| Compound | Case | Functional | Remark | Initial-state In 1s binding-energy shift (relative to its element's mean in the defect-free film) [eV] | Initial-state In 1s binding-energy shift (relative to the same atom without the defect) [eV] |
|---|---|---|---|---|---|
| a-InGaZnO4 cooled at a rate of 3 × 10¹² K/s | In atom (bonded to 5 O; 3.27 Å from the defect) at interstitial H (charge -1; as H on metal; nearest metals Zn at 1.8 Å, In at 2.0 Å, In at 2.4 Å, Ga at 2.7 Å and Ga at 2.7 Å) | r2SCAN | not checked against measurements; a learned potential made the glass; usually not the lowest form at this charge; without the cell's charged background, about 0.2 eV higher per unit of positive charge; with the core hole its sign may differ | -0.22 | 0.01 |